Compound  Symmetry  Functional  Result
YRb2IO6  No. 166  r²SCAN  electrons per atom (filled shells, O 2p) 5.0; band centre from the valence band top (filled shells, O 2p) -2.27 eV
AlRh4Sc5  No. 123  r²SCAN  reflectance (450 nm) 39 %; reflectance (550 nm) 45 %; reflectance (633 nm) 52 %; reflectance (650 nm) 54 %
MnSrSi  No. 129  HSE  calculated band gap 0.2 eV
Pd6MgSb2  No. 12  r²SCAN  permittivity at 633 nm (ε1) -5.0; permittivity at 633 nm (ε2) 11
ZrCu2TeSe2  No. 12  r²SCAN  electron mass (along b) 0.34 m_e; electron mass (at 12° from the normal to the bc plane) 1.2 m_e; electron mass (at 12° from c) 2.2 m_e
FeHf5Sb3  No. 189  r²SCAN  nearest neighbours (Fe–Fe) 2.48 Å; nearest neighbours (Hf–Fe) 2.64 Å; nearest neighbours (Hf–Hf) 2.83 Å; nearest neighbours (Hf–Sb) 2.89 Å
KSnBrF2  P21/m  r²SCAN+rVV10  electrons per atom (filled shells, K 3p) 6.0; band centre from the valence band top (filled shells, K 3p) -12.06 eV; electrons per atom (filled shells, Sn 5s) 1.7; band centre from the valence band top (filled shells, Sn 5s) -3.72 eV; electrons per atom (filled shells, Sn 5p) 1.0; band centre from the valence band top (filled shells, Sn 5p) -3.20 eV
PaCaO2N  No. 140  r²SCAN shifted to the HSE06 gap  onset of direct absorption at 1 per μm 4.41 eV; calculated onset above band gap 1.03 eV; onset of direct absorption at 10 per μm 5.35 eV; direct absorption at 589 nm 0.00 per μm; efficiency of an ideal solar cell 0.5 μm thick by direct absorption 0.1 %
Ga4Pt3RuY2  No. 115  r²SCAN  states at the Fermi level 0.43 per eV per atom
AlTa5Ge2  No. 140  r²SCAN  states at Fermi level with spin-orbit coupling 0.11 per eV per atom
Na2Mn(CO3)(SO4)  P21/m  r²SCAN+U  mean spins with what they induce (Mn) 5 μB
Bi3Te2Se  P-3m1  r²SCAN+rVV10  elastic constant (C11) 75.8 GPa; elastic constant (C12) 22.8 GPa; elastic constant (C13) 23.0 GPa; elastic constant (C33) 34.5 GPa; elastic constant (C44) 23.8 GPa; elastic constant (C14) 13.1 GPa